Computed values

formula & space group & system & method & remark & result \\
\hline
ordered Hf$_{0.25}$Zr$_{0.75}$O$_{2}$ & C2/m & - & r2SCAN & - & cell volume per atom 12.8 Å³ per atom \\
ordered TaW$_{0.25}$Mo$_{0.75}$ & C2/m & - & PBEsol & - & cell volume per atom 16.3 Å³ per atom \\
NiPt$_{7}$Ge$_{4}$ & C2/m & - & r2SCAN & doubtful: it includes the strain energy of another functional's geometry & formation enthalpy -0.30 eV/atom \\
Cs2HfBr5I & I4mm & - & sX-LDA & - & calculated min. direct gap 3.346 eV \\
Ni2Ir4GaAl & P4/mmm & - & PBEsol & - & magnetization M 0.34 μB/atom \\
Ga$_{2}$InSb$_{3}$ & Imm2 & - & PBEsol & - & formation enthalpy -0.10 eV/atom \\
Sn$_{2}$NiPd$_{3}$Sb$_{6}$ & R$\bar{3}$ & lattice parameters set to Pd$_{3}$AuSn$_{2}$Sb$_{6}$ values & AM05 & - & density of electronic states g(E) within roughly 0.4 eV on either side of the Fermi level 0.465 states/eV per atom \\
SnCu$_{2}$MgTe$_{4}$ & I$\bar{4}$2m & - & rSCAN & doubtful: it includes the strain energy of another functional's geometry & formation enthalpy -0.39 eV/atom \\
C2H8CdI2N4Te2 & P21/c & - & r2SCAN+rVV10 & - & calculated energy gap 2.69 eV \\
Cd6SSe2Te3 & Pm & - & Stillinger-Weber (force field) & - & cell volume per atom 30.2 Å³ per atom \\
Zr5Cu2In & I4/mmm & - & WC & doubtful: it includes the strain energy of another functional's geometry & formation enthalpy -0.20 eV/atom \\
LuYSb & P4/nmm & - & PBEsol & - & cell volume per atom 26.3 Å³ per atom \\
BaNiO2 & P3121 & spins parallel & r2SCANh & - & largest local magnetic moment (spin contribution) 1.651 Bohr magnetons \\
ZnN$_{6}$ & C2 & - & PET-MAD-S 1.6+D3(BJ) (machine-learned potential) & - & bulk modulus B 21 GPa \\
SnSc$_{2}$ZnO$_{6}$ & R3 & - & QSGW & - & calculated energy gap 6.09 eV \\
PtPdV & Fddd & - & LDA & doubtful: it includes the strain energy of another functional's geometry & ΔE relative to the Pmmm configuration -9.043 meV per atom \\
C13H10N4O5 & C2 & - & rVV10 & - & formation enthalpy -0.21 eV/atom \\
MnFe$_{3}$ & P2/m & - & rev-vdW-DF2 & - & density of electronic states g(E) within roughly 0.2 eV on either side of the Fermi level 1.103 states/eV per atom; mean Fermi speed 2.646 10⁵ m/s; spin polarization P close to the Fermi level 42.74 %; largest local magnetic moment (spin contribution) 2.102 Bohr magnetons \\
MoTa$_{2}$Se$_{4}$Te$_{2}$ & P$\bar{6}$m2 & - & LDA & doubtful: it includes the strain energy of another functional's geometry & formation enthalpy -0.64 eV/atom \\
RhLaMg$_{2}$ & Cmcm & - & r2SCAN & doubtful: it relaxed to a cell whose proportions differ from the given one's by over 8% & formation enthalpy -0.49 eV/atom \\
ordered Y$_{2}$Si$_{0.5}$Ge$_{0.5}$Te & Cmmm & - & r2SCAN & - & density of electronic states g(E) within roughly 0.4 eV on either side of the Fermi level 0.259 states/eV per atom; ΔE relative to the P2/m configuration 110.5 meV per atom \\
In$_{2}$Au$_{3}$PdCa$_{2}$ & P3m1 & (0001) in-plane biaxial strain of -1% & HSE06 & - & calculated energy gap 0.00 eV \\
ZnAl₂B₆ & P6/mmm, hexagonal & fixed MgAl₂B₆ cell & r2SCAN & - & bulk modulus B 189 GPa \\
SnPt$_{2}$U & P6$_{3}$/mmc & (0001) in-plane biaxial strain of +2.4% & r2SCAN & doubtful: the cell isn't fully relaxed & magnetization M 0.51 μB/atom \\
ordered Hg$_{0.2}$Mg$_{0.4}$Zn$_{0.4}$Se$_{0.2}$Te$_{0.8}$ & Cm & (010) in-plane biaxial strain of +1% & PBEsol & - & calculated energy gap 0.20 eV \\
AlCuIrNb & P4$_{2}$/mmc & - & PET-OMat-S (machine-learned potential) & without LO-TO splitting & highest-frequency Γ mode without LO–TO splitting 351 1/cm \\
AlGaBP$_{3}$ & Cm & - & HSE06 & - & formation enthalpy -0.42 eV/atom \\
HfTa$_{2}$Sr$_{3}$O$_{9}$ & P$\bar{3}$m1 & - & r2SCAN & - & density ρ 7.840 g/cm³; mean nearest-neighbour distance 2.185 Å; lattice constant a 5.746 Å; lattice parameter c 7.017 Å; Hf-site bond length averaged over the 6 nearest neighbours 2.065 Å \\
BiInSb$_{2}$S$_{3}$Te$_{3}$ & Cm & Cm site ordering, fraction of unlike pairs = 100% & LDA & - & CBM effective mass 0.16 m_0 \\
Al$_{2}$Ga$_{2}$NP$_{3}$ & P3m1 & ε_[0001] = +1.5%, uniaxial & r2SCAN & - & energy relative to the unstrained structure 2.528 meV per atom; σ$_{uniaxial}$ (tensile > 0) 3.056 GPa \\
SnHf$_{4}$S$_{9}$Se & P3m1 & at 2 GPa & HSE06+D3 & - & relative change in volume ΔV/V$_{0}$ -6.678 % \\
GaRe$_{5}$ & Cmmm & - & MACE-MPA-0 (machine-learned potential) & without LO-TO splitting & highest-frequency Γ mode without LO–TO splitting 176 1/cm \\